Simulation summary

Calculations on an O atom (neighbours Ga at 1.91 Å (which has 5 O), In at 2.11 Å (5 O), In at 2.15 Å (6 O); 2.41 Å from the defect) at an O vacancy (charge 0; the missing O was bonded to 1 In and 3 Ga; nearest metals Ga at 1.8 Å, Ga at 2.3 Å, Ga at 2.3 Å, In at 2.4 Å and Ga at 3.6 Å) in amorphous InGaZnO4 with LAK on r2SCAN geometries (remark: such values missed their lab check; a learned potential made the glass; it may ionize in a larger cell) yield a ¹⁷O C_Q of 5.79 MHz and an asymmetry parameter η of the electric field gradient tensor of 0.10.